Simulation summary

Within r2SCAN meta-GGA, a neutral N vacancy in strontium molybdenum nitride (Sr3MoN4) (Pbca) (N-rich growth conditions) is found to have a defect formation energy of 3.1 eV.